Simulation summary

Within r²SCAN, ZrNbW4Cr2N4 (I4mm) (+2.4% uniaxial deformation along [001], cell otherwise fixed) is found to have an average nearest-neighbor distance ⟨d_NN⟩ of 2.136 Å, a shortest Cr–neighbor distance in the first coordination shell of 1.966 Å and a first-shell Cr bond distance (max.) of 2.007 Å. Within PBEsol, CoPt6Pd5 (Cmmm) (keeping the CoPt6Ni5 lattice) is found to have an average nearest-neighbor distance ⟨d_NN⟩ of 2.579 Å and an average Pd-site bond length (12 nearest neighbors) of 2.637 Å. Within PBEsol, Nb2VCr (P4/mmm) (on the lattice of Nb2VMo) is found to have an average nearest-neighbor distance ⟨d_NN⟩ of 2.725 Å and an average Cr-site bond length (8 nearest neighbors) of 2.713 Å. BaPb4S5 (Immm) (keeping the BaPb4Se5 lattice) was studied in HSE06, where its average nearest-neighbor distance ⟨d_NN⟩ equals 3.041 Å and its average S-site bond length (6 nearest neighbors) equals 3.134 Å. Within r²SCAN, MnBi2O6 (P-31m) (remark: not the ground state; doubtful) is found to have an average nearest-neighbor distance ⟨d_NN⟩ of 2.015 Å. Within r²SCAN, Sr4Ni3PdIn4 (Pm) ((010) in-plane biaxial strain of +2%, no out-of-plane cell relaxation) is found to have an average nearest-neighbor distance ⟨d_NN⟩ of 2.889 Å, a shortest In–neighbor distance in the first coordination shell of 2.716 Å and a first-shell In bond distance (max.) of 2.976 Å. Ta2SnS4Se2 (P3m1) ((0001) in-plane biaxial strain of +2.4%, no out-of-plane cell relaxation) was studied in r2SCAN+D3(BJ), where its average nearest-neighbor distance ⟨d_NN⟩ equals 2.578 Å, its shortest Se–neighbor distance in the first coordination shell equals 2.684 Å and its first-shell Se bond distance (max.) equals 2.687 Å. Within PBEsol, InMn2Rh3 (P4/mmm) (+1.6% uniaxial strain along [001], other dimensions held) is found to have an average nearest-neighbor distance ⟨d_NN⟩ of 2.635 Å, a shortest In–neighbor distance in the first coordination shell of 2.776 Å and a first-shell In bond distance (max.) of 3.205 Å. BaTa3O8 (C2/m) (keeping the BaV3O8 lattice) was studied in r²SCAN, where its average nearest-neighbor distance ⟨d_NN⟩ equals 1.924 Å and its d_avg (Ta site to first-shell neighbours) equals 1.915 Å. Within HSE06+D3, SnF4 (C2/c) (remark: doubtful: two programs disagree under rVV10) is found to have an average nearest-neighbor distance ⟨d_NN⟩ of 1.995 Å, a cell length a of 6.666 Å and an average Sn-site bond length (4 nearest neighbors) of 1.997 Å. Within r²SCAN, Lu3IrO6 (R-3) (keeping the Sc3IrO6 lattice) is found to have an average nearest-neighbor distance ⟨d_NN⟩ of 2.051 Å and an average Lu-site bond length (6 nearest neighbors) of 2.151 Å. Pt2Ag5Au5 (Pmmm) (+2% uniaxial deformation along [010], cell otherwise fixed) was studied in r²SCAN, where its average nearest-neighbor distance ⟨d_NN⟩ equals 2.858 Å, its shortest Au–neighbor distance in the first coordination shell equals 2.817 Å and its first-shell Au bond distance (max.) equals 2.959 Å. 27H-SiC (+1% uniaxial deformation along [11-20], cell otherwise fixed) was studied in HSE06, where its average nearest-neighbor distance ⟨d_NN⟩ equals 1.885 Å, its shortest Si–neighbor distance in the first coordination shell equals 1.884 Å and its first-shell Si bond distance (max.) equals 1.893 Å. Within r²SCAN, BaAg2Pd (Cmcm) ((100) in-plane biaxial strain of +1.6%, no out-of-plane cell relaxation) is found to have an average nearest-neighbor distance ⟨d_NN⟩ of 2.855 Å, a shortest Pd–neighbor distance in the first coordination shell of 2.765 Å and a first-shell Pd bond distance (max.) of 3.360 Å. Within r²SCAN, Zn2SbTi3O8 (R-3m) (keeping the Zn2SbNi3O8 lattice) is found to have an average nearest-neighbor distance ⟨d_NN⟩ of 1.947 Å and an average Ti-site bond length (6 nearest neighbors) of 2.022 Å. Within PBEsol, CrNb2AlC3 (R3m) (on the lattice of TiNb2AlC3) is found to have an average nearest-neighbor distance ⟨d_NN⟩ of 2.099 Å and an average Cr-site bond length (3 nearest neighbors) of 1.936 Å. Sr2Cd2As3 (C2/m) (keeping the Sr2Zn2As3 lattice) was studied in r²SCAN, where its average nearest-neighbor distance ⟨d_NN⟩ equals 2.728 Å and its average Cd-site bond length (4 nearest neighbors) equals 2.690 Å. Within PBEsol, CoNi3Al2 (Pmmm) (spins 120° spiral) is found to have an average nearest-neighbor distance ⟨d_NN⟩ of 2.463 Å. NiPt3O8 (P-3m1) ((0001) in-plane biaxial strain of +2.25%, no out-of-plane cell relaxation) was studied in r2SCAN+rVV10, where its average nearest-neighbor distance ⟨d_NN⟩ equals 1.979 Å, its shortest Ni–neighbor distance in the first coordination shell equals 1.941 Å and its first-shell Ni bond distance (max.) equals 1.941 Å. Fe2PtNi9 (Cmmm) (+3% uniaxial deformation along [001], cell otherwise fixed) was studied in PBEsol, where its average nearest-neighbor distance ⟨d_NN⟩ equals 2.452 Å, its shortest Pt–neighbor distance in the first coordination shell equals 2.501 Å and its first-shell Pt bond distance (max.) equals 2.568 Å. Within HSE06, β-cristobalite SiO2 (I-42d) (+6.75% shear strain between [100] and [001]) is found to have an average nearest-neighbor distance ⟨d_NN⟩ of 1.609 Å, a shortest Si–neighbor distance in the first coordination shell of 1.607 Å and a first-shell Si bond distance (max.) of 1.613 Å. Within r²SCAN, BaNiBiO6 (P312) (keeping the BaPtBiO6 lattice) is found to have an average nearest-neighbor distance ⟨d_NN⟩ of 2.017 Å and an average Ni-site bond length (6 nearest neighbors) of 1.893 Å. Within r2SCAN+rVV10, SnTiMoSe6 (P3m1) (on the lattice of SnZrMoSe6) is found to have an average nearest-neighbor distance ⟨d_NN⟩ of 2.619 Å and an average Ti-site bond length (6 nearest neighbors) of 2.583 Å. Cu4Zn5 (I4/mmm) ((001) in-plane biaxial strain of +2%, no out-of-plane cell relaxation) was studied in r²SCAN, where its average nearest-neighbor distance ⟨d_NN⟩ equals 2.581 Å, its shortest Zn–neighbor distance in the first coordination shell equals 2.577 Å and its first-shell Zn bond distance (max.) equals 2.883 Å.